{"formula": "MoRu", "sg": "P-6m2, hexagonal", "case": "(11-20) facet, thickness t = 4.2 Å", "xc": "PET-OMAD-S (machine-learned potential)", "surface energy per unit area [J m-2]": 2.85}